Calculated properties

| Formula | Case | Method | Remark | Quadrupole coupling C_Q of ⁷¹Ga [MHz] |
|---|---|---|---|---|
| a-GaZnO (Ga:Zn = 1:1) | Ga atom (bonded to 4 O; 1.63 Å from the defect) at an O vacancy (charge +2; the missing O was bonded to 2 Ga and 1 Zn; nearest metals Ga at 1.6 Å, Ga at 2.0 Å, Zn at 2.0 Å, Zn at 3.0 Å and Zn at 3.4 Å) | LAK on r2SCAN geometries | such values missed their lab check; a learned potential made the glass; includes a lasting rearrangement of the glass | 15.8 |